Simulation summary

When MgCd2Te3 (Cmc21) (-1.5% uniaxial strain along [001]) is calculated with DFT-PBEsol, the calculated electronic band gap is 1.29 eV.

We ran LAK on Ge4MoZr (Cmmm) (in the WMoGe4 lattice) and found that its calculated electronic band gap is 0.00 eV.

We ran SevenNet-l3i5+D3(BJ) (machine-learned potential) on BCu2GaTe4 (I-4) (uniaxial strain ε = +0.5% along [100]) and found that its V/N is 24.1 A^3/atom.

We ran DFT (r2SCAN) on Ca2Pd2Si (Immm) (in the La2Pd2Si lattice) and found that its calculated electronic band gap is 0.00 eV.

We ran DFT (r2SCAN) on Ag3BiTe4 (I4/mmm) and found that its minimum optical phonon frequency ω_min at the Γ point (imaginary modes negative) is 28.50 1/cm.

When La2O6VZn (R-3) is calculated with MS-PBEl, the magnetic moment is 0.10 Bohr magnetons per atom.

We ran hybrid DFT (HSE06) on Al3As8In5 (Cm) and found that its minimum optical phonon frequency ω_min at the Γ point (imaginary modes negative) is 41.50 1/cm.

We ran DFT-PBEsol on HfGeSe4 (I41/a) (+1.2% uniaxial strain along [100]) and found that its V/N is 22.4 A^3/atom.

When BaRh2Sn (R-3m) (-0.75% uniaxial strain along [0001]) is calculated with DFT-PBEsol, the mean density of states in a window of roughly ±0.2 eV centred on EF is 0.698 states/eV per atom, the average vF is 4.418 10⁵ m/s, the ΔE vs. the undeformed cell is 0.356 meV per atom and the uniaxial stress σ (positive in tension) is -0.614 GPa.

We ran HISS+SOC on Br6CsGeSc (P312) (shear strain of +3% between the [11-20] and [0001] directions) and found that its calculated electronic band gap is 4.29 eV.

We ran PET-MAD-S 1.6 (machine-learned potential) on Ba2PbS4Sr (P2/m) and found that its ΔEf is -2.03 eV/atom.

When Hf2NbGa (P4/mmm) is calculated with PET-OMAD-S (machine-learned potential), the minimum optical phonon frequency ω_min at the Γ point (imaginary modes negative) is 90.85 1/cm.

We ran DFT (r2SCAN) on AsCsHK (P3m1) (remark: without LO-TO splitting) and found that its top zone-centre optical mode is 1976 1/cm.

We ran ωB97X on MgZn2Se3 (P63mc) and found that its calculated electronic band gap is 7.06 eV.

We ran PET-OMat-S (machine-learned potential) on Cd3HgTe6Zn2 (P3m1) and found that its V/N is 34.1 A^3/atom.

When BaNa2Y (P4/mmm) is calculated with DFT (LDA), the mean density of states in a window of roughly ±0.2 eV centred on EF is 1.517 states/eV per atom.

We ran DFT-PBEsol on MnGe (P213) (at 15 GPa) and found that its minimum optical phonon frequency ω_min at the Γ point (imaginary modes negative) is 155.1 1/cm.

When InS3Sb (Cmc2_1) (uniaxial strain ε = +1.2% along [010]) is calculated with PBE0, the calculated lowest direct band-gap energy E_dir is 2.342 eV.

When Cu2HfZn (P4/mmm) (in the HfIr2Zn lattice) is calculated with DFT (r2SCAN), the ρ × λ parallel to the c axis is 6.025 10⁻¹⁶ Ω m².

We ran LAK on Os (P63/mmc) (remark: doubtful) and found that its mean density of states in a window of roughly ±0.4 eV centred on EF is 0.531 states/eV per atom.

We ran DFT (LDA) on BiI4Sb3Te4 (P3m1) and found that its second-order elastic constant C33 is 34.89 GPa, its second-order elastic constant C44 is 15.77 GPa, its Γ-point frequency of the computational cell's topmost phonon branch is 176.0 1/cm, its energy relative to the composition-weighted average of BiTeI and SbTeI in their P3m1 forms is 0.044 meV per atom and its Poisson's ratio νH in the Hill approximation is 0.258.

Measurements on AgNO3 (Pbca) find a formation enthalpy of -120.7 kJ/mol (298 K). When AgNO3 (silver(I) nitrate) (R-3c) is calculated with vdW-DF2, the ΔEf is -0.32 eV/atom.

We ran DFT (LDA) on BCoMn (Ima2) and found that its calculated electronic band gap is 0.00 eV.

When CsScSe2 (R-3m) is calculated with DFT-PBEsol, the minimum optical phonon frequency ω_min at the Γ point (imaginary modes negative) is 62.19 1/cm, the orientationally averaged electronic relative permittivity εr,∞ is 6.963, the κl,avg (300 K) is 2.603 W m-1 K-1, the lattice contribution to the thermal conductivity normal to the c axis at room temperature is 2.874 W m-1 K-1, the c-axis lattice thermal conductivity at room temperature is 2.062 W m-1 K-1 and the average lattice thermal conductivity of the isotopically pure crystal at room temperature is 2.621 W m-1 K-1.